DFT results

Compound  Symmetry  Method  Formation energy [eV atom⁻¹]
RuMo2V3  Cmmm  r2SCAN  -0.26
ZrRhCu2  I4/mmm  r²SCAN+rVV10  -0.44